First-principles data

DFT (r2SCAN) run on ordered BaIn0.0625Al1.9375O4 [P1, no. 1] finished: volume = 15.0 Å3/atom
the study of a defect (r2SCAN, against HSE06's band edges) run on Fe3Al2Si3 [P-1, no. 2], Ni at an interstitial site (Ni_i) finished: mid-gap defect formation energy in the most favourable chemical-potential limit = 1.99 eV, energy to form the interstitial from its elemental reservoir at a mid-gap Fermi level = 0.78 eV
DFT (r2SCAN) run on TbNi3Cu2 [P6/mmm] (remark: −1.64 eV and −2.08 eV on other faces) finished: r²SCAN adsorption energy of F = -2.725 eV
LDA against the same mixture relaxed again run on Mo2BC [Cmcm], compare: mixture finished: ΔE_LDA vs. competing-phase mixture = 51 meV/atom
DFT (r2SCAN) run on B2 TiTc(1 1 1) finished: surface energy per unit area = 2.88 J m⁻²
hybrid DFT (HSE06) run on BaIn4Se7 [Pmn21, no. 31] finished: calculated bandgap energy = 2.07 eV
DFT (r2SCAN) run on AgHgGaS3(2 0 -1) [Cm, no. 8] finished: surface energy per unit area = 0.32 J m⁻²
DFT (LDA) run on Nb3N(0 1 0) [Pnma, no. 62] finished: work function = 4.04 eV
r2SCAN+rVV10 run on orthorhombic Ag3Sn finished: crystal density = 9.95 g cm⁻³, energy above the convex hull of competing phases = -1 meV/atom, cohesive energy per atom = 3.24 eV per atom, density of states at the Fermi level = 0.26 per eV per atom [measured: density 9.83 g/cm³ (aged filings)]
DFT (PBEsol) run on Sc2NH [P3m1], (10-13) surface finished: surface energy per unit area = 1.33 J m⁻²
DFT (r2SCAN) run on Rb8Li8Mg7CrO16 [P1, no. 1] finished: formation energy from the elements = -2.04 eV per atom
DFT (r2SCAN) run on Sc4ZnS2 [Cmcm, no. 63] finished: crystal density = 3.75 g cm⁻³, energy above the convex hull of competing phases = 8 meV/atom, cohesive energy per atom = 4.69 eV per atom, density of states at the Fermi level = 0.73 per eV per atom
DFT (r2SCAN) run on Sc3CoRu2 [Cmmm, no. 65] finished: G-modulus = 60 GPa, Young's modulus E = 157 GPa
DFT (r2SCAN) run on Zr2Co17 [P63/mmc, no. 194] finished: volume = 12.1 Å3/atom
DFT (r2SCAN) run on SrTa4O11 [P6322, no. 182] finished: crystal density = 7.81 g cm⁻³, energy above the convex hull of competing phases = -15 meV/atom, cohesive energy per atom = 7.28 eV per atom
the study of a defect in HSE06 (in r2SCAN+rVV10's lattice) run on Bi3ScS6 [R-3], Ce on Sc's site finished: HSE06 donor charge transition level below the conduction band minimum = 1.75 eV, acceptor transition level of the defect above the valence band maximum (HSE06) = 2.34 eV, HSE06 ionization energy of the deepest defect level, measured from the nearer band edge = 0.64 eV